DFT results

1. Ca6ZrO8 (No. 225): CHGNet 0.3.0 (machine-learned potential) volume 14.9 Å³ per atom
2. Hf2TiO6 (P-3m1): PW91 hole mass (harmonic mean over directions) 0.706 m_e
3. LiZn4PBi2 (No. 123), under 3 GPa pressure: PBEsol (remark: doubtful) density of states within about 0.2 eV of the Fermi level 0.137 states/eV per atom
4. YSc2In2N5 (No. 166): MACE-MPA-0 (machine-learned potential) elastic constant C44 82.29 GPa
5. G-phase Sc6Ni16Ge7: PBE largest spin moment on one atom 0.000 μB
6. ordered Mg0.125Zn0.875O (No. 156): PBEsol lattice constant a 3.244 Å, lattice constant c 20.82 Å, density 5.338 g/cm³, mean distance to the nearest neighbour 1.973 Å, shortest distance from Mg to its first shell of neighbours 1.961 Å, longest distance from Mg to its first shell of neighbours 1.982 Å
7. MoRu3 (P-6m2), +1.5% uniaxial strain along [11-20]: PBE lattice constant c 8.710 Å, density 11.57 g/cm³, mean distance to the nearest neighbour 2.676 Å, shortest distance from Mo to its first shell of neighbours 2.732 Å, longest distance from Mo to its first shell of neighbours 2.784 Å, mean transverse strain -0.422 %
8. SrAl2Si2 (No. 164): PBE volume 22.9 Å³ per atom
9. scandium niobate (No. 115), using the YNbO4 cell parameters: PBE (remark: doubtful) electron effective mass 0.61 electron masses
10. R8 Si (R-3), +1% biaxial strain in the (0001) plane: PBE lowest optical phonon at the zone centre (negative if imaginary) 133.9 cm⁻¹
11. Ru7Rh3 (P3m1): PBEsol lattice constant a 2.692 Å, lattice constant c 21.32 Å, density 12.61 g/cm³, mean distance to the nearest neighbour 2.617 Å, shortest distance from Rh to its first shell of neighbours 2.642 Å, longest distance from Rh to its first shell of neighbours 2.705 Å
12. rhodium(III) sulfide (No. 167), under 3 GPa pressure: r2SCAN (remark: without LO-TO splitting) highest zone-center phonon 434 cm⁻¹